Calculated properties

Formula & Symmetry & System & Functional & Remark & e²qQ/h of ⁴⁵Sc [MHz] \\
\hline
wurtzite gallium(III) nitride & - & nearest-neighbor Mn_Ga–Sc_Ga pair, charge -1, spin 5/2, about Cs symmetry, nucleus: Sc with 4 N at 2.02 to 2.07 Å, part of the defect, 3.2 Å from the atom with the most spin & DD-PBE0 on HSE06 geometries & not checked against measurements & 8.05 \\
monoclinic hafnia & - & nearest-neighbor F_O–Sc_Hf pair, charge -1, spin 1/2, on the O site with 3 Hf at a mean 2.08 Å, about C1 symmetry, nucleus: Sc with 6 O at 2.05 to 2.31 Å and 1 F at 2.19 Å, part of the defect, 4.21 Å from the atom with the most spin & r²SCAN on HSE06 geometries & not checked against measurements & -19.0 \\
monoclinic zirconium dioxide & P2₁/c, monoclinic & nearest-neighbor Nb_Zr–Sc_Zr pair, charge -1, spin 1/2, about C1 symmetry, nucleus: Sc with 7 O at 2.07 to 2.32 Å, part of the defect, 3.87 Å from the atom with the most spin & r²SCAN on HSE06 geometries & not checked against measurements & -8.94 \\
wurtzite aluminum nitride & P6₃mc, hexagonal & nearest-neighbor Be_Al–Sc_Al pair, charge +1, spin 1, about C1 symmetry, nucleus: Sc with 4 N at 2.02 to 2.14 Å, part of the defect, 3.77 Å from the atom with the most spin & r²SCAN on HSE06 geometries & not checked against measurements & -16.8 \\